{"compound": "ScAu₂In", "space_group": "Fm3̄m", "method": "PBEsol + Boltzmann transport with electron-phonon scattering", "remark": "the same calculation in r2SCAN missed its lab check on Hall coefficients for a constant mean free path; the phonons aren't converged", "ordinary weak-field Hall coefficient at 295 K (negative if electron-like) [×10⁻¹⁰ m³/C]": 0.532, "phonon-limited Hall mobility at 295 K [cm²/(V s)]": 2.3}